With DFT-HSE06, we obtain for a complex of lithium replacing aluminum and yttrium replacing aluminum in aluminium nitride (charge -1, spin 1/2, about Cs symmetry, nucleus: N with 2 Al at 1.84 Å, 1 Y at 2.16 Å and 1 Li at 2.18 Å, with the most spin) a Np↑ − Np↓ in the atom's PAW sphere of 0.467 electrons.
Calculations on gold replacing titanium in tetragonal strontium titanium trioxide (charge 0, spin 1/2, about C1 symmetry, nucleus: O with 1 Ti at 1.97 Å, 1 Au at 1.99 Å and 3 Sr at 2.59 to 2.91 Å, 1.99 Å from the atom with the most spin) with DFT-HSE06 (remark: this charge is never the stable one; some of the distortion may be the host's own) yield a Np↑ − Np↓ in the atom's PAW sphere of 0.019 electrons.
With DFT-HSE06, we obtain for a complex of magnesium replacing hafnium and a hydrogen interstitial defect in ordered Hf₀.₅Zr₀.₅O₂ (Pc, monoclinic) (polar orthorhombic phase, Hf and Zr in alternate (001) planes, charge 0, spin 1/2, about C1 symmetry, nucleus: O with 1 Hf at 2.00 Å, 1 Zr at 2.10 Å and 1 Mg at 2.13 Å, 2.65 Å from the atom with the most spin) (remark: this charge is never the stable one) a Np↑ − Np↓ in the atom's PAW sphere of 0.039 electrons.
With DFT-HSE06, we obtain for nickel replacing hafnium in hafnon (hafnium(IV) silicate) (charge -2, spin 1, about C2v symmetry, nucleus: O with 1 Si at 1.61 Å, 1 Hf at 2.06 Å and 1 Ni at 2.13 Å, 2.13 Å from the atom with the most spin, mean of 2 alike) a Np↑ − Np↓ in the atom's PAW sphere of 0.032 electrons.
With DFT-HSE06, we obtain for carbon replacing oxygen in β-gallium sesquioxide (charge -1, spin 1/2, on the O site with 3 Ga at a mean 1.87 Å, about Cs symmetry, nucleus: O with 3 Ga at 1.84 to 1.96 Å, 2.99 Å from the atom with the most spin) a Np↑ − Np↓ in the atom's PAW sphere of 0.019 electrons.
Calculations on a complex of hafnium replacing germanium and hafnium replacing germanium in α-quartz germanium(IV) oxide (charge +1, spin 1/2, about C1 symmetry, nucleus: O with 1 Ge at 1.73 Å and 1 Hf at 1.92 Å, 2.68 Å from the atom with the most spin) with DFT-HSE06 (remark: a lower, rearranged state exists) yield a Np↑ − Np↓ in the atom's PAW sphere of 0.033 electrons.
Calculations on a complex of calcium replacing yttrium and nitrogen replacing oxygen in cubic yttrium sesquioxide (charge +1, spin 1/2, on the Y site with 6 O at a mean 2.28 Å, about C1 symmetry, nucleus: N with 1 O at 1.39 Å, 1 Ca at 2.36 Å and 2 Y at 2.45 to 2.61 Å, part of the defect and with the most spin) with DFT-HSE06 yield a Np↑ − Np↓ in the atom's PAW sphere of 0.457 electrons.
With DFT-HSE06, we obtain for a complex of fluorine replacing oxygen and scandium replacing magnesium in magnesium monoxide (charge 0, spin 1, about Cs symmetry, nucleus: O with 5 Mg at 2.05 to 2.11 Å and 1 Sc at 2.26 Å, 2.26 Å from the atom with the most spin) (remark: the ground state is unsure) a Np↑ − Np↓ in the atom's PAW sphere of 0.007 electrons.
With DFT-HSE06, we obtain for a complex of carbon replacing oxygen and a potassium interstitial defect in low quartz (silicon(IV) oxide) (charge 0, spin 1/2, about C1 symmetry, nucleus: O with 2 Si at 1.61 Å, 2.74 Å from the atom with the most spin) a Np↑ − Np↓ in the atom's PAW sphere of 0.006 electrons.
With DFT-HSE06, we obtain for C on Al's site next to Si on Al's site in alpha-Al2O3 (R-3c) (charge -1, spin 1/2, about C1 symmetry, nucleus: O with 1 C at 1.41 Å and 2 Al at 1.83 to 2.10 Å, 1.41 Å from the atom with the most spin) a Np↑ − Np↓ in the atom's PAW sphere of 0.047 electrons.
With DFT-HSE06, we obtain for iron replacing lanthanum in hexagonal lanthanum sesquioxide (charge +3, spin 2, about C1 symmetry, nucleus: O with 1 Fe at 1.71 Å and 3 La at 2.47 to 2.50 Å, 1.71 Å from the atom with the most spin) (remark: this charge is never the stable one; a lower, rearranged state exists) a Np↑ − Np↓ in the atom's PAW sphere of -0.007 electrons.
With DFT-HSE06, we obtain for a complex of tin replacing gallium and a gallium-site vacancy in gallium mononitride (charge +1, spin 3/2, about Cs symmetry, nucleus: N with 3 Ga at 1.93 to 1.94 Å, with the most spin, mean of 2 alike) (remark: the ground state is unsure) a Np↑ − Np↓ in the atom's PAW sphere of 0.547 electrons.
With DFT-HSE06, we obtain for a complex of carbon replacing oxygen and scandium replacing zirconium in monoclinic zirconium(IV) oxide (P2₁/c, monoclinic) (charge 0, spin 1/2, on the O site with 3 Zr at a mean 2.09 Å, about C1 symmetry, nucleus: O with 3 Zr at 2.01 to 2.11 Å, 2.82 Å from the atom with the most spin) (remark: this charge is never the stable one) a Np↑ − Np↓ in the atom's PAW sphere of 0.011 electrons.
With DFT-HSE06, we obtain for a complex of zirconium replacing indium and an indium-site vacancy in c-diindium trioxide (charge -1, spin 1/2, on the In site with 6 O at a mean 2.18 Å and the In site with 6 O at a mean 2.19 Å, about C1 symmetry, nucleus: O with 4 In at 2.14 to 2.27 Å, 2.67 Å from the atom with the most spin) (remark: this charge is never the stable one) a Np↑ − Np↓ in the atom's PAW sphere of 0.036 electrons.
Calculations on a complex of lithium replacing zinc and magnesium replacing zinc in indium gallium zinc oxide (P2/m, monoclinic) (Ga and Zn ordered in rows, charge 0, spin 1/2, about C1 symmetry, nucleus: O with 2 Ga at 1.86 to 2.11 Å and 2 Zn at 2.03 to 2.04 Å, 2.65 Å from the atom with the most spin) with DFT-HSE06 yield a Np↑ − Np↓ in the atom's PAW sphere of 0.047 electrons.
With DFT-HSE06, we obtain for a complex of aluminum replacing boron and a nitrogen antisite on the boron site in h-boron nitride (P6₃/mmc, hexagonal) (at the measured lattice, charge -1, spin 1/2, about C1 symmetry, nucleus: N with 2 B at 1.41 Å and 1 Al at 1.80 Å, 3.4 Å from the atom with the most spin) (remark: this charge is never the stable one; a lower, rearranged state exists) a Np↑ − Np↓ in the atom's PAW sphere of 0.030 electrons.
With DFT-HSE06, we obtain for La on Hf's site in HfO2 (Pca21) (charge +2, spin 3/2, about C1 symmetry, nucleus: O with 3 Hf at 2.14 to 2.27 Å and 1 O at 2.29 Å, with the most spin) (remark: a lower, rearranged state exists; the ground state is unsure; the defect's images may have set the spin's place; the electron may be partly the host's own) a Np↑ − Np↓ in the atom's PAW sphere of 0.510 electrons.
With DFT-HSE06, we obtain for cobalt replacing titanium in rutile (titanium(IV) oxide) (charge -2, spin 3/2, about D2h symmetry, nucleus: O with 2 Ti at 1.87 to 1.88 Å and 1 Co at 2.05 Å, 2.05 Å from the atom with the most spin, mean of 2 alike) a Np↑ − Np↓ in the atom's PAW sphere of 0.013 electrons.